Calculated properties

1. LaMn3Ge2 (space group P63/mmc): r2SCAN magnetisation 0.32 T, spin polarisation at Fermi level -50 %
2. Li2Mn3O7 (space group P-1): r2SCAN+U magnetisation 0.89 T
3. Ga$_{2}$MnNiPt$_{2}$Ti$_{2}$ (space group No. 115): r2SCAN magnetisation 0.066 T, spin polarisation at Fermi level 10 %
4. Y12ScC7 (space group R-3): r2SCAN magnetisation 0.038 T, spin polarisation at Fermi level -37 %
5. Y2Ga2Al (space group Immm): r2SCAN magnetisation 0.059 T, spin polarisation at Fermi level 1 %
6. Br$_{7}$Tl$_{3}$V (space group No. 5): r2SCAN+U+rVV10 magnetisation 0.036 T, spin polarisation at Fermi level 14 %
7. Br$_{2}$NpO$_{6}$Pu (space group No. 12): r2SCAN magnetisation 0.12 T, spin polarisation at Fermi level 89 %
8. Ir$_{2}$O$_{12}$Sr$_{7}$Yb (space group No. 155): r2SCAN magnetisation 0.073 T, spin polarisation at Fermi level -100 %
9. Cr$_{2}$MnNi$_{3}$O$_{24}$P$_{6}$ (space group No. 146): r2SCAN+U magnetisation 0.028 T
10. IrO$_{6}$ScSr$_{2}$ (space group No. 12): r2SCAN magnetisation 0.18 T, spin polarisation at Fermi level -100 %
11. Ga$_{4}$Sc$_{3}$Ti (space group No. 51): r2SCAN magnetisation 0.10 T, spin polarisation at Fermi level -45 %
12. CoFeRb$_{2}$S$_{4}$ (space group No. 70): r2SCAN+rVV10 magnetisation 0.057 T, spin polarisation at Fermi level 100 %